DFT results

Compound & System & Theory & Remark & Core-level Ge 3d5/2 binding energy (from the vacuum level of the adsorbate-free surface, calibrated to one measured line) [eV] & Core-level Ge 3d5/2 binding-energy shift (relative to the substrate's own line) [eV] & Initial-state part of the Ge 3d5/2 shift (relative to the substrate's own line) [eV] & Final-state (screening) part of the Ge 3d5/2 shift (relative to the substrate's own line) [eV] \\
\hline
(OH + H)/Si₀.₅Ge₀.₅(100) (Si–OH and Ge–H on each dimer, alternate sides of the row) & surface Ge atom (bonded to H, 2 Ge and Si, and to Mo of the adsorbate; 1.7 Å below the adsorbate-free surface's top heavy atom) beside reacted MoO2Cl2 (split into Cl2MoO (on Ge and H) and O (on Ge and Si)), adsorbed at an areal density of 0.82/nm² & r2SCAN ΔSCF on r2SCAN+rVV10 geometries & its lab check passed, but had no case like this; one random arrangement of the alloy; a 3p hole stands in for the 3d one; other products may be lower & 33.45 & 0.13 & 0.07 & 0.06 \\